Computed values

Ti5MoZn4 (P4/mmm), neutral Mo-on-Ti antisite (site 3 of 3), 40-atom cell / r2SCAN+rVV10+SOC / density of states within about 0.4 eV of the Fermi level 0.721 states/eV per atom
Ca-Pt-Zn compound Ca3PtZn8 (R-3m, rhombohedral), copper substitutional on zinc (6-fold site), 1 out of 32 / DFT (PBEsol) / density of states within about 0.4 eV of the Fermi level 0.431 states/eV per atom
Co-Ag-Cu compound CoAg2Cu (Pmm2, orthorhombic), manganese substitutional on copper, Mn doping level: 12.5% / r2SCAN+rVV10 (remark: doubtful: the cells may be in different spin or electronic states, so their differences needn't come from the stated change) / density of states within about 0.4 eV of the Fermi level 0.408 states/eV per atom / spin polarisation near the Fermi level -30.76 % / net spin moment of the cell 19.53 μB
Sc4SnC2Se (P-6m2, hexagonal), neutral carbon vacancy defect, 32 atoms per supercell / DFT (r2SCAN) / density of states within about 0.4 eV of the Fermi level 0.340 states/eV per atom
MgYPt2 (Fm-3m), neutral Pt vacancy, 32-atom cell / hybrid DFT (HSE06) / density of states within about 0.4 eV of the Fermi level 0.367 states/eV per atom
hafnium germanide Hf5Ge4 (P63/mcm, hexagonal), neutral hafnium vacancy defect (8-fold site), 36 atoms per supercell / TPSS / density of states within about 0.4 eV of the Fermi level 0.453 states/eV per atom
Ti5Nb3CN7 (Cm, monoclinic), molybdenum substitutional on niobium (site 2 of 2), 1 out of 6 / DFT (r2SCAN) / density of states within about 0.4 eV of the Fermi level 0.391 states/eV per atom
fcc palladium, rhenium at a substitutional site, Re doping level: 12.5% / DFT (PBEsol) / density of states within about 0.4 eV of the Fermi level 1.308 states/eV per atom / spin polarisation near the Fermi level 1.23 % / largest spin moment on one atom 0.487 μB
gamma-gadolinium(III) hydride, neutral interstitial lithium, 24 atoms per supercell / WC / density of states within about 0.4 eV of the Fermi level 0.337 states/eV per atom / net spin moment of the cell 41.79 μB / largest spin moment on one atom 6.931 μB
Ti-Ir-Rh-Al compound TiIr2RhAl4 (R-3m, rhombohedral), germanium substitutional on aluminum (8-fold site), 1 out of 16 / HISS (remark: not the ground state; doubtful: the cells may be in different spin or electronic states, so their differences needn't come from the stated change) / density of states within about 0.4 eV of the Fermi level 0.214 states/eV per atom / spin polarisation near the Fermi level -5.10 % / net spin moment of the cell 3.868 μB / largest spin moment on one atom 1.010 μB
Nb4Mn4Ni4Al3Ga (P-43m, cubic) / DFT (PBEsol) / density of states within about 0.4 eV of the Fermi level 0.844 states/eV per atom / energy of mixing from NbMnNiAl and NbMnNiGa in the F-43m structure -0.068 meV/atom
SnGeTe3 (P-31m, trigonal) / DFT (LDA) / density of states within about 0.4 eV of the Fermi level 0.334 states/eV per atom
Zr-Pd-Al compound Zr2PdAl3 (P63/mmc, hexagonal), lithium substitutional on palladium, 1 out of 6 / DFT (r2SCAN) / density of states within about 0.4 eV of the Fermi level 0.799 states/eV per atom
D019 WIr3 (P63/mmc), Zn substituting for Ir, 1 in 18 / HISS+SOC / density of states within about 0.4 eV of the Fermi level 0.413 states/eV per atom
niobium molybdenum rhenium sulfide NbMo2ReS8 (Pmm2, orthorhombic), fluorine substitutional on sulfur (next to 1 Mo and 2 Nb), 1 out of 16 / r2SCAN+D3(BJ) / density of states within about 0.4 eV of the Fermi level 0.305 states/eV per atom
Pt3In4 (R-3m), Ga substituting for In (7-fold site), 1 in 16 / hybrid DFT (HSE06) / density of states within about 0.4 eV of the Fermi level 0.332 states/eV per atom
Ca-Rh-Al compound Ca2Rh3Al (R-3m, rhombohedral), neutral rhodium-on-aluminum antisite, 24 atoms per supercell / r2SCAN+SOC / density of states within about 0.4 eV of the Fermi level 0.648 states/eV per atom
chromium carbide Cr23C6 (Fm-3m, cubic), silicon substitutional on carbon, 1 out of 6 / rMGGAC / density of states within about 0.4 eV of the Fermi level 0.834 states/eV per atom
tantalum niobium vanadium nitride Ta4NbVN6 (P-6, hexagonal), neutral tantalum vacancy defect (site 2 of 3), 36 atoms per supercell / hybrid DFT (HSE06) / density of states within about 0.4 eV of the Fermi level 0.162 states/eV per atom
Ca-Ir-Ga compound Ca3Ir2Ga (R-3c, rhombohedral) / DFT (r2SCAN) / density of states within about 0.4 eV of the Fermi level 0.487 states/eV per atom
Ti-Ta-Cu compound Ti2TaCu6 (P6/mmm, hexagonal), lithium substitutional on copper, Li doping level: 16.7% / DFT (r2SCAN) / density of states within about 0.4 eV of the Fermi level 0.572 states/eV per atom
Th-Pb compound Th5Pb3 (P63/mcm, hexagonal), gallium substitutional on lead, 1 out of 12 / DFT (PBEsol) / density of states within about 0.4 eV of the Fermi level 0.976 states/eV per atom
YRhAl5 (P4/mmm), neutral Al-on-Y antisite, 56-atom cell / hybrid DFT (HSE06) / density of states within about 0.4 eV of the Fermi level 0.242 states/eV per atom
YNi2GeP (I4mm, tetragonal), silicon substitutional on germanium, 1 out of 5 / TASK / density of states within about 0.4 eV of the Fermi level 0.462 states/eV per atom
hafnium gold sulfide Hf4AuS8 (I-4m2, tetragonal), neutral native gold interstitial, 26 atoms per supercell / hybrid DFT (HSE06) / density of states within about 0.4 eV of the Fermi level 0.292 states/eV per atom
cadmium mercury oxide Cd2HgO3 (R-3m, rhombohedral), gold substitutional on cadmium, 1 out of 8 / DFT (PBEsol) / density of states within about 0.4 eV of the Fermi level 0.115 states/eV per atom
Mg-Zr-Pt compound Mg2ZrPt3 (P4/mmm, tetragonal), neutral platinum vacancy defect (next to 8 Mg and 4 Pt), 24 atoms per supercell / DFT (PBEsol) / density of states within about 0.4 eV of the Fermi level 0.502 states/eV per atom
NbWMoSe6 (Cm) / rev-vdW-DF2 / density of states within about 0.4 eV of the Fermi level 0.387 states/eV per atom
WMo2Ge4Si2 (Fmm2, orthorhombic), carbon substitutional on germanium (next to 4 Ge, 2 Mo, 1 Si and 3 W), C doping level: 8.33% / DFT (PBEsol) / density of states within about 0.4 eV of the Fermi level 0.267 states/eV per atom
Ca-Ag-Ga compound Ca3Ag2Ga (P4/mmm, tetragonal), lanthanum substitutional on calcium (next to 8 Ag), La doping level: 3.7% / DFT (PBEsol) / density of states within about 0.4 eV of the Fermi level 0.631 states/eV per atom
AlGe27C4 (Cm) / DFT (PBEsol) / density of states within about 0.4 eV of the Fermi level 0.144 states/eV per atom
Mg-Rh compound Mg2Rh (I4/mmm, tetragonal) / TPSS / density of states within about 0.4 eV of the Fermi level 0.341 states/eV per atom